Computed values

[DFT-r2SCAN] Ru3B2 [P63/mmc], (10-11) surface: workfunction = 4.97 eV
[DFT-r2SCAN] La8Pd8Sn4H [Amm2]: formation energy = -0.92 eV atom⁻¹
[DFT-r2SCAN] Zr6GeTa2O18 [C2/c]: weighted surface energy of the Wulff shape = 0.54 J/m², area fraction of the dominant facet family in the Wulff shape = 68 %, flatness of the Wulff polyhedron = 4.31, elongation of the equilibrium morphology = 1.09, Wulff crystal sphericity = 0.63, energy of formation for a particle 5 nanometres in size = -3.295 eV atom⁻¹
[DFT-r2SCAN] Ni9Au2O13 [Cm] (remark: the magnetic order is undecided): magnetic moment = 0.04 μB per atom
[DFT-r2SCAN] Hf3Ti4Nb9Ge8C12 [R3m]: V/N = 13.6 Å^3/atom
[the study of a defect (r²SCAN, against HSE06's band edges, with one trapped carrier's self-interaction removed)] Ca4In7RhO16 [Pm], Cd on In's site: formation energy of the defect with the Fermi level at mid-gap, under growth conditions that favour it = -0.01 eV
[DFT-r2SCAN] Hf31RuO64 [Cm]: magnetic moment = 0.00 μB per atom
[DFT-r2SCAN] monoclinic NiWO4, (0 1 0) facet, on: cation: CO adsorption energy at a metal or metalloid cation site = -0.67 eV, H2O adsorption energy at a metal or metalloid cation site = -0.99 eV, ΔΔE_ads(CO − H2O) at a metal/metalloid ion site = 0.31 eV
[r²SCAN+rVV10] LiBiO3 [Pccn]: bulk modulus B_0 = 102 GPa
[HSEsol] corundum-type Ti2O3 [R-3c]: maximum local moment m_max = 0.51 μB, saturation magnetic polarisation J_s = 0.00 T
[DFT-r2SCAN] Ti13N16 [I-43m]: elastic shear modulus = 148 GPa, elastic modulus = 370 GPa
[DFT-r2SCAN] Li2AgAuO2 [Fmmm], (1 0 0) facet: IP = 4.63 eV
[r²SCAN+U] Fe2SiO4 [Pnma]: magnetic moment = 0.00 μB per atom
[r²SCAN+U] FeSc4V3O16 [P-4m2]: bulk modulus B_0 = 160 GPa
[DFT-r2SCAN] Nb3Sb [Pm-3n], interstitial O (remark: in a cell of 16 atoms): binding energy (BE) of one additional O atom = 2.32 eV, volume occupied by a single inserted O atom = 10.9 Å³
[r²SCAN+rVV10] SrSnSe2 [C2/m]: formation energy = -1.38 eV atom⁻¹
[DFT (LDA)] ZrMnAl [Imma], compare: structure: DFT-LDA atomic volume = 14.90 Å^3/atom, E_form calculated within the LDA = -0.314 eV atom⁻¹, highest LDA on-site magnetic moment = 0.00 μB
[DFT-PBEsol] TaMoC2 [P63/mmc]: elastic shear modulus = 169 GPa, elastic modulus = 438 GPa
[r²SCAN+U] La15Ni9O32 [P1]: ρ_calc = 6.86 g/cm³, ΔE vs. competing phases = 35 meV/atom
[DD-r²SCANH with spin-orbit coupling] CuGa2PN4 [Pmn21]: energy by which the lowest direct gap exceeds the band gap with the DD-r2SCANH functional = 0.25 eV
[DFT-HSE06] Mg5Si3As6Te2 [I-43m]: formation energy = -0.49 eV atom⁻¹
[DFT-r2SCAN] Rb2Zn3O4 [C2/c], (2 2 1) facet: surface energy per unit area = 0.56 J/m²
[DFT-r2SCAN] SrZr2Ga2O [Pmmn]: bulk modulus B_0 = 107 GPa
[DFT-r2SCAN] ZrAuZn [P63/mmc]: magnetic moment = 0.00 μB per atom